{"formula": "(101) surface of α-cristobalite SiO2 with 4.9 NH2 groups per nm²", "case": "band of the N-C stretch of CH2 bonded to C and N (mixed with the N-C stretch of CH3 bonded to N; skeletal bend at Hf bonded to five N; 2 modes per cell) at the reacting site after the step N-H* + Hf(NEtMe)4 → N-Hf(NEtMe)3* + HNEtMe, 1.6 nm² per periodic cell", "xc": "r²SCAN+rVV10", "remark": "one of several forms of this termination; the product may have lower forms", "mean internuclear distance r of the bonds taking part in the stretch [Å]": 1.453, "Cartesian IFC between the bonded atoms in the bond direction [eV/Å²]": 18.6, "band composition (share of the assigned motion) [%]": 27}